{"formula": "O2Sn", "sg": "P3_121", "xc": "DFT-PBEsol", "softest optical mode frequency at q = 0 (negative if unstable) [cm^-1]": 96.22, "mean electronic dielectric constant ε_∞": 3.971, "directionally averaged long-wavelength refractive index": 1.993, "experimental value": "O2Sn (rutile, P42/mnm): electronic permittivity = 4 (directional average), refractive index = 2.006"}
{"formula": "ZnAl", "sg": "Cmmm", "xc": "DFT-PBE", "computed band-gap energy [eV]": 0.00}